[HSE06 + transition-state theory with r²SCAN prefactors] an O vacancy in amorphous In-Ga oxide (In:Ga = 1:5), 180-atom sample no. 7 (remark: a learned potential made the glass; not checked against measurements): log10 of the defect diffusion coefficient in cm²/s at 100 °C, with the Fermi level at the CBM and trapping at charge 0 = -19.8, log10 of the defect diffusion coefficient in cm²/s at 200 °C, with the Fermi level at the CBM and trapping at charge 0 = -16.2, log10 of the defect diffusion coefficient in cm²/s at 300 °C, with the Fermi level at the CBM and trapping at charge 0 = -13.9, log10 of the defect diffusion coefficient in cm²/s at 400 °C, with the Fermi level at the CBM and trapping at charge 0 = -12.4
[DD-PBE0 + transition-state theory with r²SCAN prefactors] hydrogen interstitial (H_i) in low-density amorphous InGaZnO4, density 5.24 g/cc, 168-atom model no. 7 (remark: a learned potential made the glass; the activation energy is too high, to judge by measurements): log10 of the defect diffusion coefficient in cm²/s at 100 °C, with the Fermi level at the CBM and trapping at charge -1 = -27.8, log10 of the defect diffusion coefficient in cm²/s at 200 °C, with the Fermi level at the CBM and trapping at charge -1 = -22.0, log10 of the defect diffusion coefficient in cm²/s at 300 °C, with the Fermi level at the CBM and trapping at charge -1 = -18.2, log10 of the defect diffusion coefficient in cm²/s at 400 °C, with the Fermi level at the CBM and trapping at charge -1 = -15.5
[HISS + transition-state theory with r²SCAN prefactors] V_O in amorphous In-Ga-Zn-O (In:Ga:Zn = 2:1:1 at. ratio), sample mean (remark: a learned potential made the glass; not checked against measurements): log10 of the defect diffusion coefficient in cm²/s at 100 °C, with the Fermi level at the CBM and trapping at charge 0 = -21.2, log10 of the defect diffusion coefficient in cm²/s at 200 °C, with the Fermi level at the CBM and trapping at charge 0 = -17.0, log10 of the defect diffusion coefficient in cm²/s at 300 °C, with the Fermi level at the CBM and trapping at charge 0 = -14.3, log10 of the defect diffusion coefficient in cm²/s at 400 °C, with the Fermi level at the CBM and trapping at charge 0 = -12.4
[HSE06 + transition-state theory with r²SCAN prefactors] V_O in amorphous In-Ga-Zn-O (In:Ga:Zn = 1:2:1 at. ratio), 171-atom model no. 1 (remark: a learned potential made the glass; not checked against measurements): log10 of the defect diffusivity in cm²/s, charge +2, 100 °C = -22.0, log10 of the defect diffusivity in cm²/s, charge +2, 200 °C = -17.4, log10 of the defect diffusivity in cm²/s, charge +2, 300 °C = -14.4, log10 of the defect diffusivity in cm²/s, charge +2, 400 °C = -12.4
[HSE06 (relaxed in HSE06) + transition-state theory with r²SCAN prefactors] an O vacancy in amorphous In-Ga oxide (In:Ga = 3:1), mean over samples (remark: a learned potential made the glass; not checked against measurements): log10 of the defect diffusivity in cm²/s, charge +2, 100 °C = -20.6, log10 of the defect diffusivity in cm²/s, charge +2, 200 °C = -16.5, log10 of the defect diffusivity in cm²/s, charge +2, 300 °C = -13.8, log10 of the defect diffusivity in cm²/s, charge +2, 400 °C = -12.0
[DD-PBE0 + transition-state theory with r²SCAN prefactors] interstitial H in amorphous In-Ga-Zn oxide (In:Ga:Zn = 1:1:2), mean over samples (remark: a learned potential made the glass; the activation energy is too high, to judge by measurements): log10 of the defect diffusion coefficient in cm²/s at 100 °C, with the Fermi level at the CBM and trapping at charge -1 = -19.0, log10 of the defect diffusion coefficient in cm²/s at 200 °C, with the Fermi level at the CBM and trapping at charge -1 = -15.2, log10 of the defect diffusion coefficient in cm²/s at 300 °C, with the Fermi level at the CBM and trapping at charge -1 = -12.8, log10 of the defect diffusion coefficient in cm²/s at 400 °C, with the Fermi level at the CBM and trapping at charge -1 = -11.1
[r²SCAN + transition-state theory] O vacancy in amorphous In–Zn–O with a cation ratio In:Zn of 1:3, 153-atom model no. 5 (remark: a learned potential made the glass; not checked against measurements): log10 of the defect diffusivity in cm²/s, charge +2, 100 °C = -15.1, log10 of the defect diffusivity in cm²/s, charge +2, 200 °C = -12.1, log10 of the defect diffusivity in cm²/s, charge +2, 300 °C = -10.1, log10 of the defect diffusivity in cm²/s, charge +2, 400 °C = -8.7
[HSE06 (relaxed in HSE06) + transition-state theory with r²SCAN prefactors] O vacancy in amorphous Ga–Zn–O with a cation ratio Ga:Zn of 1:2, sample mean (remark: a learned potential made the glass; not checked against measurements): log10 of the defect diffusivity in cm²/s, charge +2, 100 °C = -21.5, log10 of the defect diffusivity in cm²/s, charge +2, 200 °C = -17.1, log10 of the defect diffusivity in cm²/s, charge +2, 300 °C = -14.3, log10 of the defect diffusivity in cm²/s, charge +2, 400 °C = -12.3
[r²SCAN + transition-state theory] H interstitial in amorphous In-Ga-Zn-O (In:Ga:Zn = 3:1:2), 168-atom model no. 2 (remark: a learned potential made the glass; the activation energy is too high, to judge by measurements): log10 of the defect diffusivity in cm²/s, charge +1, 100 °C = -23.2, log10 of the defect diffusivity in cm²/s, charge +1, 200 °C = -18.6, log10 of the defect diffusivity in cm²/s, charge +1, 300 °C = -15.5, log10 of the defect diffusivity in cm²/s, charge +1, 400 °C = -13.4
[r²SCAN + transition-state theory] interstitial hydrogen in amorphous gallium zinc oxide (Ga:Zn = 1:1), 162-atom model no. 8 (remark: a learned potential made the glass; the activation energy is too high, to judge by measurements): log10 of the defect diffusion coefficient in cm²/s at 100 °C, with the Fermi level at the CBM and trapping at charge -1 = -15.7, log10 of the defect diffusion coefficient in cm²/s at 200 °C, with the Fermi level at the CBM and trapping at charge -1 = -12.8, log10 of the defect diffusion coefficient in cm²/s at 300 °C, with the Fermi level at the CBM and trapping at charge -1 = -11.0, log10 of the defect diffusion coefficient in cm²/s at 400 °C, with the Fermi level at the CBM and trapping at charge -1 = -9.7
[HSE06 + transition-state theory with r²SCAN prefactors] O vacancy in amorphous In–Zn–O with a cation ratio In:Zn of 1:1, 162-atom model no. 3 (remark: a learned potential made the glass; not checked against measurements): log10 of the defect diffusivity in cm²/s, charge +2, 100 °C = -15.4, log10 of the defect diffusivity in cm²/s, charge +2, 200 °C = -12.9, log10 of the defect diffusivity in cm²/s, charge +2, 300 °C = -11.2, log10 of the defect diffusivity in cm²/s, charge +2, 400 °C = -10.1
[DD-PBE0 + transition-state theory with r²SCAN prefactors] H interstitial in amorphous In-Ga-Zn-O (In:Ga:Zn = 2:2:1), 168-atom model no. 5 (remark: a learned potential made the glass; the activation energy is too high, to judge by measurements): log10 of the defect diffusivity in cm²/s, charge +1, 100 °C = -18.6, log10 of the defect diffusivity in cm²/s, charge +1, 200 °C = -14.8, log10 of the defect diffusivity in cm²/s, charge +1, 300 °C = -12.3, log10 of the defect diffusivity in cm²/s, charge +1, 400 °C = -10.6
[HSE06 (relaxed in HSE06) + transition-state theory with r²SCAN prefactors] H interstitial in amorphous In-Ga-Zn-O (In:Ga:Zn = 3:2:1), 174-atom model no. 5 (remark: a learned potential made the glass; the activation energy is too high, to judge by measurements): log10 of the defect diffusivity in cm²/s, charge +1, 100 °C = -14.8, log10 of the defect diffusivity in cm²/s, charge +1, 200 °C = -12.1, log10 of the defect diffusivity in cm²/s, charge +1, 300 °C = -10.3, log10 of the defect diffusivity in cm²/s, charge +1, 400 °C = -9.2
[HISS + transition-state theory with r²SCAN prefactors] interstitial H in amorphous In-Ga oxide (In:Ga = 1:1), 180-atom sample no. 4 (remark: a learned potential made the glass; the activation energy is too high, to judge by measurements): log10 of the defect diffusivity in cm²/s, charge +1, 100 °C = -20.8, log10 of the defect diffusivity in cm²/s, charge +1, 200 °C = -16.5, log10 of the defect diffusivity in cm²/s, charge +1, 300 °C = -13.8, log10 of the defect diffusivity in cm²/s, charge +1, 400 °C = -11.9
[HISS + transition-state theory with r²SCAN prefactors] interstitial H in amorphous In-Ga-Zn oxide (In:Ga:Zn = 1:3:2), 168-atom sample no. 2 (remark: a learned potential made the glass; the activation energy is too high, to judge by measurements): log10 of the defect diffusion coefficient in cm²/s at 100 °C, with the Fermi level at the CBM and trapping at charge -1 = -19.6, log10 of the defect diffusion coefficient in cm²/s at 200 °C, with the Fermi level at the CBM and trapping at charge -1 = -15.6, log10 of the defect diffusion coefficient in cm²/s at 300 °C, with the Fermi level at the CBM and trapping at charge -1 = -13.0, log10 of the defect diffusion coefficient in cm²/s at 400 °C, with the Fermi level at the CBM and trapping at charge -1 = -11.2
[DD-PBE0 + transition-state theory with r²SCAN prefactors] V_O in amorphous In-Ga-Zn-O (In:Ga:Zn = 5:1:6 at. ratio), 162-atom model no. 1 (remark: a learned potential made the glass; not checked against measurements; the highest saddle's energy is only estimated): log10 of the defect diffusivity in cm²/s, charge +2, 100 °C = -17.3, log10 of the defect diffusivity in cm²/s, charge +2, 200 °C = -13.9, log10 of the defect diffusivity in cm²/s, charge +2, 300 °C = -11.7, log10 of the defect diffusivity in cm²/s, charge +2, 400 °C = -10.3
[HISS + transition-state theory with r²SCAN prefactors] O vacancy in amorphous In–Zn–O with a cation ratio In:Zn of 5:1, 174-atom model no. 1 (remark: a learned potential made the glass; not checked against measurements): log10 of the defect diffusion coefficient in cm²/s at 100 °C, with the Fermi level at the CBM and trapping at charge 0 = -17.5, log10 of the defect diffusion coefficient in cm²/s at 200 °C, with the Fermi level at the CBM and trapping at charge 0 = -14.1, log10 of the defect diffusion coefficient in cm²/s at 300 °C, with the Fermi level at the CBM and trapping at charge 0 = -11.9, log10 of the defect diffusion coefficient in cm²/s at 400 °C, with the Fermi level at the CBM and trapping at charge 0 = -10.4
[HISS + transition-state theory with r²SCAN prefactors] H interstitial in amorphous In-Ga-Zn-O (In:Ga:Zn = 2:1:3), 162-atom model no. 7 (remark: a learned potential made the glass; the activation energy is too high, to judge by measurements; the highest saddle's energy is only estimated): log10 of the defect diffusion coefficient in cm²/s at 100 °C, with the Fermi level at the CBM and trapping at charge -1 = -20.9, log10 of the defect diffusion coefficient in cm²/s at 200 °C, with the Fermi level at the CBM and trapping at charge -1 = -16.7, log10 of the defect diffusion coefficient in cm²/s at 300 °C, with the Fermi level at the CBM and trapping at charge -1 = -14.0, log10 of the defect diffusion coefficient in cm²/s at 400 °C, with the Fermi level at the CBM and trapping at charge -1 = -12.0
[HISS + transition-state theory with r²SCAN prefactors] H interstitial in amorphous In-Ga-Zn-O (In:Ga:Zn = 4:1:1), sample mean (remark: a learned potential made the glass; the activation energy is too high, to judge by measurements): log10 of the defect diffusivity in cm²/s, charge +1, 100 °C = -21.4, log10 of the defect diffusivity in cm²/s, charge +1, 200 °C = -17.2, log10 of the defect diffusivity in cm²/s, charge +1, 300 °C = -14.4, log10 of the defect diffusivity in cm²/s, charge +1, 400 °C = -12.4
[DD-PBE0 + transition-state theory with r²SCAN prefactors] H interstitial in amorphous In-Ga-Zn-O (In:Ga:Zn = 2:3:1), 174-atom model no. 7 (remark: a learned potential made the glass; the activation energy is too high, to judge by measurements): log10 of the defect diffusivity in cm²/s, charge +1, 100 °C = -19.9, log10 of the defect diffusivity in cm²/s, charge +1, 200 °C = -16.0, log10 of the defect diffusivity in cm²/s, charge +1, 300 °C = -13.5, log10 of the defect diffusivity in cm²/s, charge +1, 400 °C = -11.7
[HSE06 + transition-state theory with r²SCAN prefactors] O vacancy in amorphous Ga–Zn–O with a cation ratio Ga:Zn of 2:1, 168-atom model no. 5 (remark: a learned potential made the glass; not checked against measurements; a lower path may be missing): log10 of the defect diffusivity in cm²/s, charge +2, 100 °C = -21.2, log10 of the defect diffusivity in cm²/s, charge +2, 200 °C = -17.3, log10 of the defect diffusivity in cm²/s, charge +2, 300 °C = -14.8, log10 of the defect diffusivity in cm²/s, charge +2, 400 °C = -13.1
[DD-PBE0 + transition-state theory with r²SCAN prefactors] an O vacancy in amorphous In-Ga-Zn oxide (In:Ga:Zn = 1:4:1), 174-atom sample no. 4 (remark: a learned potential made the glass; not checked against measurements): log10 of the defect diffusion coefficient in cm²/s at 100 °C, with the Fermi level at the CBM and trapping at charge 0 = -35.3, log10 of the defect diffusion coefficient in cm²/s at 200 °C, with the Fermi level at the CBM and trapping at charge 0 = -27.9, log10 of the defect diffusion coefficient in cm²/s at 300 °C, with the Fermi level at the CBM and trapping at charge 0 = -23.0, log10 of the defect diffusion coefficient in cm²/s at 400 °C, with the Fermi level at the CBM and trapping at charge 0 = -19.6
[DD-PBE0 + transition-state theory with r²SCAN prefactors] a-Ga2O3:H_i, 180-atom model no. 8 (remark: a learned potential made the glass; the activation energy is too high, to judge by measurements): log10 of the defect diffusion coefficient in cm²/s at 100 °C, with the Fermi level at the CBM and trapping at charge -1 = -31.6, log10 of the defect diffusion coefficient in cm²/s at 200 °C, with the Fermi level at the CBM and trapping at charge -1 = -25.3, log10 of the defect diffusion coefficient in cm²/s at 300 °C, with the Fermi level at the CBM and trapping at charge -1 = -21.1, log10 of the defect diffusion coefficient in cm²/s at 400 °C, with the Fermi level at the CBM and trapping at charge -1 = -18.2
[DD-PBE0 + transition-state theory with r²SCAN prefactors] an O vacancy in amorphous Ga-Zn oxide (Ga:Zn = 5:1), 174-atom sample no. 8 (remark: a learned potential made the glass; not checked against measurements): log10 of the defect diffusion coefficient in cm²/s at 100 °C, with the Fermi level at the CBM and trapping at charge 0 = -46.1, log10 of the defect diffusion coefficient in cm²/s at 200 °C, with the Fermi level at the CBM and trapping at charge 0 = -36.7, log10 of the defect diffusion coefficient in cm²/s at 300 °C, with the Fermi level at the CBM and trapping at charge 0 = -30.5, log10 of the defect diffusion coefficient in cm²/s at 400 °C, with the Fermi level at the CBM and trapping at charge 0 = -26.1
[DD-PBE0 + transition-state theory with r²SCAN prefactors] an O vacancy in amorphous In-Ga-Zn oxide (In:Ga:Zn = 2:1:2), 161-atom sample no. 4 (remark: a learned potential made the glass; not checked against measurements; corrected for the glass's own relaxation): log10 of the defect diffusivity in cm²/s, charge +2, 100 °C = -21.3, log10 of the defect diffusivity in cm²/s, charge +2, 200 °C = -17.0, log10 of the defect diffusivity in cm²/s, charge +2, 300 °C = -14.3, log10 of the defect diffusivity in cm²/s, charge +2, 400 °C = -12.4
[r²SCAN + transition-state theory] an O vacancy in amorphous In-Ga-Zn oxide (In:Ga:Zn = 1:3:6), 154-atom sample no. 3 (remark: a learned potential made the glass; not checked against measurements): log10 of the defect diffusivity in cm²/s, charge +2, 100 °C = -21.2, log10 of the defect diffusivity in cm²/s, charge +2, 200 °C = -16.8, log10 of the defect diffusivity in cm²/s, charge +2, 300 °C = -14.0, log10 of the defect diffusivity in cm²/s, charge +2, 400 °C = -12.1
[HSE06 (relaxed in HSE06) + transition-state theory with r²SCAN prefactors] interstitial hydrogen in amorphous indium gallium oxide (In:Ga = 1:2), 180-atom model no. 1 (remark: a learned potential made the glass; the activation energy is too high, to judge by measurements; the highest saddle's energy is only estimated): log10 of the defect diffusivity in cm²/s, charge +1, 100 °C = -20.5, log10 of the defect diffusivity in cm²/s, charge +1, 200 °C = -16.4, log10 of the defect diffusivity in cm²/s, charge +1, 300 °C = -13.7, log10 of the defect diffusivity in cm²/s, charge +1, 400 °C = -11.8
[HSE06 (relaxed in HSE06) + transition-state theory with r²SCAN prefactors] V_O in amorphous In-Ga-Zn-O (In:Ga:Zn = 10:1:1 at. ratio), sample mean (remark: a learned potential made the glass; not checked against measurements): log10 of the defect diffusion coefficient in cm²/s at 100 °C, with the Fermi level at the CBM and trapping at charge 0 = -19.1, log10 of the defect diffusion coefficient in cm²/s at 200 °C, with the Fermi level at the CBM and trapping at charge 0 = -15.4, log10 of the defect diffusion coefficient in cm²/s at 300 °C, with the Fermi level at the CBM and trapping at charge 0 = -13.1, log10 of the defect diffusion coefficient in cm²/s at 400 °C, with the Fermi level at the CBM and trapping at charge 0 = -11.4
[HSE06 (relaxed in HSE06) + transition-state theory with r²SCAN prefactors] interstitial hydrogen in amorphous gallium zinc oxide (Ga:Zn = 1:5), 150-atom model no. 7 (remark: a learned potential made the glass; the activation energy is too high, to judge by measurements): log10 of the defect diffusion coefficient in cm²/s at 300 °C, with the Fermi level at the CBM and trapping at charge -1 = -12.9, log10 of the defect diffusion coefficient in cm²/s at 400 °C, with the Fermi level at the CBM and trapping at charge -1 = -11.1
[HSE06 (relaxed in HSE06) + transition-state theory with r²SCAN prefactors] H interstitial in amorphous In-Ga-Zn-O (In:Ga:Zn = 1:1:4), 156-atom model no. 4 (remark: a learned potential made the glass; the activation energy is too high, to judge by measurements): log10 of the defect diffusion coefficient in cm²/s at 100 °C, with the Fermi level at the CBM and trapping at charge -1 = -15.8, log10 of the defect diffusion coefficient in cm²/s at 200 °C, with the Fermi level at the CBM and trapping at charge -1 = -12.7, log10 of the defect diffusion coefficient in cm²/s at 300 °C, with the Fermi level at the CBM and trapping at charge -1 = -10.8, log10 of the defect diffusion coefficient in cm²/s at 400 °C, with the Fermi level at the CBM and trapping at charge -1 = -9.4